Calculated properties

* HfTa2O7 (Pnna): r2SCAN meta-GGA bulk modulus 155 GPa
* Mn3Fe (Pmmm): r²SCAN+DMFT at 600 K with a fixed double counting, paramagnetic, with an assumed rate for phonons resistivity at 600 K by DMFT 99 μΩ cm, Seebeck coefficient at 600 K by DMFT 0.0 μV/K
* Cs2Cu2SiTe4 (Ibam): HSE06 hybrid DFT computed least direct gap 1.94 eV, computed band gap with spin-orbit coupling 1.70 eV, density 5.14 g/cm³, energy above competing phases 9 meV/atom
* ordered Hf0.5Ti0.5Ru (Fm-3m): r2SCAN meta-GGA energy of formation -0.82 eV per atom
* strontium tungstate (P21/c): r2SCAN meta-GGA net moment 0.00 μB per atom
* HgIn2Se2 (P-6m2), start: r²SCAN: G0W0@r²SCAN least direct gap by G0W0 from r2SCAN 1.63 eV, excess of the least direct gap over the band gap by G0W0 from r2SCAN 0.00 eV
* Hf3C2N (Immm), spin-orbit: if heavy: the Boltzmann equation for a metal (on r²SCAN's electron-phonon coupling, with PBEsol's spin-orbit correction) phonon-limited resistivity at 300 K 11.54 μΩ cm, phonon-limited resistivity at 300 K along the best direction in r2SCAN, with any correction for spin-orbit coupling 10.67 μΩ cm, ratio of the highest to the lowest resistivity by direction in r2SCAN, with any correction for spin-orbit coupling 1.16, mean free path of electrons at 300 K in r2SCAN, with any correction for spin-orbit coupling 12.5 nm, Drude lifetime of the electrons at 300 K in r2SCAN, with any correction for spin-orbit coupling 12.6 fs, resistivity at 300 K of a square wire 8 nm wide in r2SCAN, with any correction for spin-orbit coupling 18.7 μΩ cm
* Ba2WO5 (P4mm): r2SCAN meta-GGA density 6.27 g/cm³, energy above competing phases 95 meV/atom, cohesive energy 6.14 eV/atom
* ferrosoferric oxide (P41): r²SCAN+U computed Kane energy of the transition across the least direct gap 0.00 eV, computed height of the onset of absorption above the band gap 0.10 eV, birefringence at 589 nm 0.078, refractive index at 589 nm 2.55 [measured: Fe3O4 (inverse spinel, Fd-3m): refractive index = 2.42]
* Sc3InTe6 (R3), temperature: 900, bands: hse06, carriers: holes, doping: 19: phonons at Γ and the response to a field (r²SCAN) static permittivity, as AMSET was given it 28.2, polar phonon's effective energy 22 meV
* InS (P63/mmc): HSE06 hybrid DFT computed band gap 1.70 eV [measured: InS (orthorhombic, Pnnm): band gap = 1.9 eV]
* Be2B2O5 (P21): evGW0 from r²SCAN least direct gap by evGW0 12.34 eV